triclinic Re2SSe3 in P-1, freestanding sheet, 1 ML by HSE06+D3 -> computed band-gap energy 2.00 eV
PtRu<sub>2</sub>Ti<sub>3</sub> in P4/mmm by HSE06 -> computed band-gap energy 0.00 eV
ordered InP<sub>0.25</sub>As<sub>0.75</sub> in Pmn2<sub>1</sub>, (100) surface, 4.3 Å film by HSE06 -> computed band-gap energy 2.26 eV
Zn<sub>8</sub>Ag<sub>2</sub>Au<sub>3</sub>Cu in Pm by r2SCAN -> computed band-gap energy 0.00 eV
Ta<sub>6</sub>NbHfC<sub>4</sub> in Cm by rev-vdW-DF2 -> computed band-gap energy 0.00 eV
NaP (sodium monophosphide) in P2<sub>1</sub>2<sub>1</sub>2<sub>1</sub> by HSE06 -> computed band-gap energy 1.59 eV
SrAuP in P63/mmc by sX-LDA -> computed band-gap energy 0.00 eV
BaI<sub>4</sub> in P-1, (100) surface, 11.5 Å film by HSE06 -> computed band-gap energy 2.19 eV
IrCu, (110) film, about 8 Å thick ({110} on the underlying tetragonal axes), with Ag for the outermost Cu by PBEsol -> computed band-gap energy 0.00 eV
Ge3Sn5 in I-42m by HSE06 -> computed band-gap energy 0.00 eV
PdNb<sub>3</sub>S<sub>6</sub> in R-3, (11-20) surface, 11.6 Å film by HSE12s -> computed band-gap energy 0.00 eV
Ni<sub>4</sub>MgP<sub>2</sub> in R-3m, (11-20) surface, 3.8 Å film by HSE06 -> computed band-gap energy 0.00 eV
UBC (uranium borocarbide) in Cmcm, (100) surface, 5.4 Å film by PBEsol -> computed band-gap energy 0.00 eV
TiNa<sub>2</sub>TeO<sub>6</sub> in R-3, (11-20) surface, 5.4 Å film by HSE06 -> computed band-gap energy 4.16 eV
Al<sub>5</sub>Ag<sub>4</sub> in P-1, (100) surface, 4.0 Å film by HSE06 -> computed band-gap energy 0.00 eV
Sc5ZrSb6 in C2/m, (010) surface, 18.4 Å film by HSE06 -> computed band-gap energy 0.00 eV